{"formula": "PdCaTe", "sg": "F-43m", "xc": "DFT-PBEsol", "remark": "doubtful: the gap is so narrow that the bands may be crossed or inverted", "calculated bandgap energy [eV]": 0.04}